First-principles data

formula	symmetry	case	functional	remark	result	experiment
TiReS4	R3m	-	rev-vdW-DF2	-	DOS near EF (about ±0.2 eV) 0.751 states/eV per atom	-
Bi2Ga2Ca	P63/mmc	-	r2SCAN	-	DOS near EF (about ±0.2 eV) 0.037 states/eV per atom; Voigt–Reuss–Hill shear modulus 25.75 GPa; E_VRH 64.03 GPa; stiffness matrix element C11 79.69 GPa; stiffness matrix element C12 26.55 GPa; stiffness matrix element C13 23.51 GPa	-
HfZrN2	P-6m2	-	PBEsol	-	DOS near EF (about ±0.2 eV) 0.261 states/eV per atom	-
Zr2PtIr3Si4	P-4m2	-	AM05	-	DOS near EF (about ±0.2 eV) 0.352 states/eV per atom	-
Mo2PtSe2Te4	P-6m2	+2% biaxial strain in the (0001) plane	r2SCAN+rVV10	-	DOS near EF (about ±0.2 eV) 0.349 states/eV per atom; strain energy Es 7.487 meV/atom; avg. in-plane stress (+ = tension) 2.423 GPa	-
Ni3CoRu6	P4mm	-	PBEsol	doubtful	DOS near EF (about ±0.2 eV) 1.315 states/eV per atom; largest local magnetic moment (spin contribution) 0.881 μB	-
Sn2Y	I41/amd	-	r2SCAN+SOC	-	DOS near EF (about ±0.2 eV) 0.459 states/eV per atom	-
B2 TiCu	Pm-3m	-	PBEsol	-	DOS near EF (about ±0.2 eV) 0.908 states/eV per atom; average vF 2.831 10⁵ m/s; DOS spin polarization near EF -1.69 %; largest local magnetic moment (spin contribution) 0.585 μB	-
In4AuPdSr2	Amm2	-	r2SCAN	-	DOS near EF (about ±0.2 eV) 0.390 states/eV per atom	-
Pt2ZnGa2	P-3m1	-	PBEsol	-	DOS near EF (about ±0.2 eV) 0.290 states/eV per atom; Voigt–Reuss–Hill shear modulus 47.79 GPa; E_VRH 130.2 GPa; stiffness matrix element C11 213.8 GPa; stiffness matrix element C12 118.9 GPa; stiffness matrix element C13 122.2 GPa	-
AuV2	C2/m	+1% biaxial strain in the (100) plane, other dimensions held	mBEEF	-	DOS near EF (about ±0.2 eV) 1.003 states/eV per atom	-
Mo2N	I41/amd	+3.6% shear strain between [110] and [001]	HSE06	-	DOS near EF (about ±0.2 eV) 0.522 states/eV per atom	-
PtCoAs	P4/nmm	-	SCAN	-	DOS near EF (about ±0.2 eV) 0.264 states/eV per atom	-
PbCo7	I4/mmm	-	PBEsol	-	DOS near EF (about ±0.2 eV) 1.371 states/eV per atom; DOS spin polarization near EF -65.28 %; Voigt–Reuss–Hill shear modulus 68.43 GPa; E_VRH 182.6 GPa; stiffness matrix element C11 254.1 GPa; stiffness matrix element C12 146.1 GPa	-
VSnS4	R3m	-	r2SCAN+D3(BJ)	-	DOS near EF (about ±0.2 eV) 0.199 states/eV per atom; DOS spin polarization near EF 55.34 %; largest local magnetic moment (spin contribution) 1.237 μB	-
LaSiBi2	P4/mmm	-	MS-PBEl	doubtful	DOS near EF (about ±0.2 eV) 0.615 states/eV per atom; average vF 7.115 10⁵ m/s	-
In2NSb	R3m	-	MS2	-	DOS near EF (about ±0.2 eV) 0.313 states/eV per atom; average vF 4.927 10⁵ m/s	-
half-Heusler NiMnSb	F-43m	+2.25% biaxial strain in the (001) plane	WC	-	DOS near EF (about ±0.2 eV) 0.251 states/eV per atom; average vF 7.958 10⁵ m/s; DOS spin polarization near EF 95.57 %; largest local magnetic moment (spin contribution) 3.601 μB	unstrained NiMnSb (half-Heusler, F-43m): ordered moment = 3.85 μB (for Mn, spin moment only, XMCD sum rules)
AlNiPd6	P4/mmm	-	r2SCAN	-	DOS near EF (about ±0.2 eV) 1.375 states/eV per atom	-
Zn6AgTa	P4/mmm	-	PBEsol	-	DOS near EF (about ±0.2 eV) 0.378 states/eV per atom	-
CaAg	Pm-3m	-	WC+SOC	-	DOS near EF (about ±0.2 eV) 0.768 states/eV per atom; average vF 5.975 10⁵ m/s	-
Zr3S2Se2Te2	P3m1	-	r2SCAN+D3(BJ)	-	DOS near EF (about ±0.2 eV) 0.180 states/eV per atom	-
Hf2MoSe3Te3	P3m1	-	LDA	-	DOS near EF (about ±0.2 eV) 0.302 states/eV per atom	-
Pt7Mn	I4/mmm	-	OFR2	-	DOS near EF (about ±0.2 eV) 1.090 states/eV per atom; DOS spin polarization near EF 19.84 %; largest local magnetic moment (spin contribution) 3.822 μB	-
ZrCo5	F-43m	-3.6% uniaxial strain along [111]	r2SCAN	-	DOS near EF (about ±0.2 eV) 0.942 states/eV per atom; DOS spin polarization near EF -60.80 %; largest local magnetic moment (spin contribution) 1.870 μB; orbital magnetic moment of the most magnetic element 0.082 μB; strain energy Es 10.53 meV/atom; applied uniaxial stress (σ > 0 for tension) -7.546 GPa	-
PdYbAs	P-62m	at 6 GPa	r2SCAN	doubtful: two programs disagree under PBEsol	DOS near EF (about ±0.2 eV) 0.469 states/eV per atom	-
In5N2Sb3	Imm2	-	v2-sregTM	-	DOS near EF (about ±0.2 eV) 0.258 states/eV per atom	-
α-SnO	P4/nmm	-	LDA+SOC	-	DOS near EF (about ±0.2 eV) 0.051 states/eV per atom	-
Ir8Ge	I4/mmm	+3% biaxial strain in the (110) plane	MGGAC	-	DOS near EF (about ±0.2 eV) 1.126 states/eV per atom	-
Co3CuAl4	P2/m	-	LAK	-	DOS near EF (about ±0.2 eV) 0.478 states/eV per atom	-
Ge2S3Te	P3m1	-	r2SCAN+rVV10	-	DOS near EF (about ±0.2 eV) 0.350 states/eV per atom	-
B1 YSe	-	-	r2SCAN+SOC	-	DOS near EF (about ±0.2 eV) 0.485 states/eV per atom; average vF 8.728 10⁵ m/s	-